DFT results

At the rev-vdW-DF2 level, the reaction Mo(NH2)(PF3)4* → Mo(NH2)(PF3)3* + PF3* on Mo/N-terminated β-Mo2N(001) (remark: this method missed its lab check; only an estimate, as no saddle converged) shows an activation energy from the adsorbed reactant of 0.08 eV.

At the r2SCAN-D4/SMD//B3LYP-D4 level, the transformation of Cl₂ plus SiH₂(GeH₃)₂ into SiH₂Cl(GeH₃) plus GeH₃Cl under aqueous conditions (undissociated molecules at 1 mol/L in pure water, no explicit solvent) (remark: checked against only a few measurements) shows a free-energy change ΔG from reactants to products at 25 °C of -323.9 kJ mol⁻¹.

At the HSE level, Cl on O's site next to Li on Ga's site in beta-Ga2O3 (C2/m) (charge 0, spin 1/2, on the Ga site with 4 O at a mean 1.84 Å and the O site with 3 Ga at a mean 1.91 Å, about C1 symmetry, nucleus: O with 1 Li at 1.88 Å and 2 Ga at 1.89 to 2.00 Å, with the most spin) shows a Np↑ − Np↓ in the atom's PAW sphere of 0.652 electrons.

According to HSE, Mg on Al's site in a stack of amorphous Al₂O₃ between TiN(001) electrodes with 5.2 more O per nm² (2.4 Å from the electrode's outer plane at interface 1, at a site bonded to 1 N + 5 O, 8.6×10¹³ per cm²) (remark: one site in one model) has a Bader electrons gained by the electrode from the defect of -0.39 and a Bader charge on Mg of 1.76 e.

At the r2SCAN+rVV10//rev-vdW-DF2 level, SiH₂I₂ adsorbed on the Si-terminated CoSi₂(111) surface pre-covered by 5.4 Co nm⁻² (1.12 nm² cell) (remark: the same calculation in rev-vdW-DF2 missed its lab check on clean surfaces; may include the slab's own magnetism; an adsorbed state may be short-lived; it may split as it lands; it binds differently on the clean surface) shows an adsorption energy difference from the bare surface (positive if weaker) of -2.45 eV.

According to B3LYP-D4/C-PCM, the first transition state for Ge-Si bond breaking in aqueous etching of SiGe (cluster model GeH(OH)₂-SiH₃, H2O attack assisted by NH₃) (3 further explicit waters, etchant at 1 mol/L, associative path; at this point: Ge-O forms and H transfer) has a length of the Ge–Si bond to the leaving group of 2.390 Å, an imaginary frequency magnitude of 927 1/cm, a forming Ge–O bond distance of 2.196 Å and an angle θ between the incipient bond and the bond to the leaving group (LG) of 83 degrees.

According to HSE06 ΔSCF on r2SCAN+rVV10 geometries, a surface Ge atom (bonded to H and 3 Ge; 0.7 Å below the adsorbate-free surface's top heavy atom) beside intact adsorbed SiH3(NiPr2) on unpassivated germanium (100) in the p(2×2) tilted-dimer structure (coverage 0.78 per nm²) (remark: its lab check passed, but had no case like this; a 3p hole stands in for the 3d one) has a Ge 3d5/2 binding energy (referenced to the vacuum level of the adsorbate-free surface, calibrated to one measured line) of 34.24 eV and a Ge 3d5/2 binding energy shift relative to the substrate peak of 0.42 eV.

According to r²SCAN, the Mg–vacancy complex (Mg_{Si}–V_{O}) in alpha-quartz SiO₂ (net spin 0 μB at charge 0 and 1 μB at charge -1, in a metastable form at charge 0) (remark: it has rearranged away from the named sites; such energies were too low in their lab check) has a vertical emission energy for radiative capture of an electron by the defect in charge state 0 of 0.49 eV, a vertical photoionization energy for electron emission from charge state -1 of 5.47 eV, an Eem for hole capture at q = -1 (vertical, if radiative) of 1.14 eV and a vertical photoionisation energy for hole release from charge state 0 of 6.12 eV.

According to HISS, an O-vacancy defect close to the HfO₂-on-GaAs(001) interface (GaAs termination: Ga) (2.3 Å into the amorphous HfO2 from interface 2, the lower cation-terminated (001) face of GaAs against HfO2, at a site bonded to 3 Hf) (remark: one site in one model; one charge is only metastable; the defect moves or rebonds away from this site; not converged with the cell's size; a lower structure may be missing; the same calculation in HSE06 missed its lab check) has a thermodynamic charge transition level ε(+2/0) referenced to the GaAs valence band maximum of 2.61 eV.

At the DD-r2SCAN level, La at the Zr position (La_{Zr}) in zircon-type ZrSiO₄ (net spin 2 μB at charge +1 and 1 μB at charge 0) (remark: from an extrapolated curve; such values missed their lab check) shows an E(q = +1, Req of q = 0) − E(q = +1, Req of q = +1) of 1.13 eV and a Huang–Rhys factor on the q = +1 potential energy surface, starting from the q = 0 structure of 25.

At the r2SCAN on HSE06 geometries level, Sr on Hf's site next to W on Hf's site in monoclinic HfO2 (P21/c) (charge +1, spin 1/2, about C1 symmetry, nucleus: Hf with 7 O at 2.02 to 2.24 Å, 3.08 Å from the atom with the most spin) (remark: this charge is never the stable one) shows a net spin within the atom's Voronoi cell of -0.005 electrons.

At the LAK on r2SCAN geometries level, an O atom (bonded to 1 In and 2 Ga; 3.20 Å from the defect) at an O vacancy (charge +2; the missing O was bonded to 1 In and 2 Ga; nearest metals Ga at 2.1 Å, In at 2.3 Å, Ga at 2.4 Å, Ga at 3.0 Å and In at 3.5 Å) in non-crystalline In-Ga oxide of metal composition In:Ga = 1:1 (remark: such values missed their lab check; a learned potential made the glass) shows a ¹⁷O C_Q of 4.67 MHz.